r2SCAN meta-GGA gives EuRh₆Si₄ (P-6m2, no. 187) a μ_0M of 0.49 T and a spin polarization P at the Fermi energy of 51 %.
r2SCAN meta-GGA predicts that Mn₂Co₄GaSi (R-3m, no. 166) has a μ_0M of 1.19 T and a spin polarization P at the Fermi energy of 70 %.